With r²SCAN, we obtain for Pr<sub>2</sub>Mo<sub>2</sub>C<sub>3</sub> (P2<sub>1</sub>/c, no. 14) a unscreened plasma energy of free electrons of 1.96 eV, a least unscreened plasma energy over polarisations of 1.73 eV, a lowest plasmon of 12.77 eV, a sunlight absorbed by an opaque piece of 50 %, a daylight through a 10 nm film of 29 % and a width of hyperbolic range of 0.00 eV.
Calculations on HfRhAuZn (I-4m2, no. 119) with r²SCAN yield a unscreened plasma energy of free electrons of 1.99 eV, a lowest plasmon of 13.50 eV, a sunlight absorbed by an opaque piece of 45 %, a daylight through a 10 nm film of 18 %, a width of hyperbolic range of 0.00 eV and a mean interband ε2 from 800 to 2500 nm of 34.
Calculations on Ba<sub>8</sub>Au<sub>3</sub>In<sub>2</sub> (Cmmm, no. 65) with r²SCAN yield a unscreened plasma energy of free electrons of 2.42 eV, a least unscreened plasma energy over polarisations of 1.99 eV, a lowest plasmon of 8.54 eV, a plasmonic quality −ε1/ε2 at 633 nm of 0.28, a sunlight absorbed by an opaque piece of 50 % and a daylight through a 10 nm film of 52 %.
Calculations on Ag4Zn2Sn (I4/mmm) with r²SCAN yield a unscreened plasma energy of free electrons of 6.77 eV, a lowest plasmon of 10.26 eV, a plasmonic quality −ε1/ε2 at 633 nm of 1.1, a sunlight absorbed by an opaque piece of 20 %, a daylight through a 10 nm film of 19 % and a width of hyperbolic range of 0.00 eV.
Calculations on Y<sub>2</sub>Mn<sub>2</sub>B<sub>2</sub>C (C2/m, no. 12) with r²SCAN yield a unscreened plasma energy of free electrons of 2.82 eV, a least unscreened plasma energy over polarisations of 2.10 eV, a lowest plasmon of 15.93 eV, a sunlight absorbed by an opaque piece of 52 %, a daylight through a 10 nm film of 28 % and a width of hyperbolic range of 0.00 eV.
Calculations on BaPdO<sub>2</sub> (P4/mmm, no. 123) with r²SCAN yield a unscreened plasma energy of free electrons of 2.89 eV, a least unscreened plasma energy over polarisations of 1.03 eV, a lowest plasmon of 1.08 eV, a width of clear window above plasmon of 0.00 eV, a sunlight absorbed by an opaque piece of 75 % and a daylight through a 10 nm film of 83 %.
With r²SCAN, we obtain for Zr2MoGe6 (C222) a unscreened plasma energy of free electrons of 3.60 eV, a least unscreened plasma energy over polarisations of 3.42 eV, a lowest plasmon of 18.54 eV, a sunlight absorbed by an opaque piece of 43 %, a daylight through a 10 nm film of 15 % and a width of hyperbolic range of 0.00 eV.
Calculations on Ca<sub>3</sub>Ir<sub>2</sub>Zn<sub>9</sub> (Immm, no. 71) with r²SCAN yield a unscreened plasma energy of free electrons of 3.78 eV, a least unscreened plasma energy over polarisations of 2.77 eV, a lowest plasmon of 13.27 eV, a plasmonic quality −ε1/ε2 at 633 nm of 0.65, a sunlight absorbed by an opaque piece of 33 % and a daylight through a 10 nm film of 30 %.
Calculations on Ba<sub>3</sub>ScZn<sub>4</sub> (P4/mmm, no. 123) with r²SCAN yield a unscreened plasma energy of free electrons of 3.87 eV, a least unscreened plasma energy over polarisations of 2.34 eV, a lowest plasmon of 9.64 eV, a plasmonic quality −ε1/ε2 at 633 nm of 0.39, a sunlight absorbed by an opaque piece of 38 % and a daylight through a 10 nm film of 36 %.
Calculations on Nd5Co19B6 (P6/mmm) with r²SCAN yield a unscreened plasma energy of free electrons of 1.90 eV, a least unscreened plasma energy over polarisations of 1.81 eV, a lowest plasmon of 14.79 eV, a plasmonic quality −ε1/ε2 at 633 nm of 0.11, a sunlight absorbed by an opaque piece of 40 % and a daylight through a 10 nm film of 21 %.
Calculations on Bi<sub>4</sub>InSe<sub>7</sub> (P-3m1, no. 164) with r2SCAN+rVV10 yield a unscreened plasma energy of free electrons of 1.57 eV, a least unscreened plasma energy over polarisations of 0.64 eV, a lowest plasmon of 16.33 eV, an interband onset of 0.36 eV, a sunlight absorbed by an opaque piece of 53 % and a daylight through a 10 nm film of 22 %.
With r²SCAN, we obtain for ordered Ba<sub>0.5</sub>Ca<sub>0.5</sub>Si (Amm2, no. 38) a unscreened plasma energy of free electrons of 2.43 eV, a least unscreened plasma energy over polarisations of 1.51 eV, a lowest plasmon of 11.39 eV, a sunlight absorbed by an opaque piece of 62 %, a daylight through a 10 nm film of 34 % and a width of hyperbolic range of 0.00 eV.
Calculations on EuCuGa<sub>3</sub> (I4mm, no. 107) with r²SCAN yield a unscreened plasma energy of free electrons of 4.48 eV, a lowest plasmon of 13.39 eV, a plasmonic quality −ε1/ε2 at 633 nm of 0.23, a sunlight absorbed by an opaque piece of 36 %, a daylight through a 10 nm film of 24 % and a width of hyperbolic range of 0.00 eV.
With r²SCAN, we obtain for CaYIn (P3m1, no. 156) a unscreened plasma energy of free electrons of 1.64 eV, a least unscreened plasma energy over polarisations of 1.58 eV, a lowest plasmon of 11.63 eV, a plasmonic quality −ε1/ε2 at 633 nm of 0.18, a sunlight absorbed by an opaque piece of 47 % and a daylight through a 10 nm film of 35 %.
Calculations on La6RuIr2Pt (R3) with r²SCAN yield a unscreened plasma energy of free electrons of 2.44 eV, a least unscreened plasma energy over polarisations of 2.33 eV, a lowest plasmon of 10.35 eV, a sunlight absorbed by an opaque piece of 48 %, a daylight through a 10 nm film of 26 % and a width of hyperbolic range of 0.00 eV.
Calculations on Hf<sub>6</sub>NiSi<sub>2</sub> (P-62m, no. 189) with r²SCAN yield a unscreened plasma energy of free electrons of 3.69 eV, a least unscreened plasma energy over polarisations of 2.16 eV, a lowest plasmon of 18.48 eV, a plasmonic quality −ε1/ε2 at 633 nm of 0.03, a sunlight absorbed by an opaque piece of 44 % and a daylight through a 10 nm film of 24 %.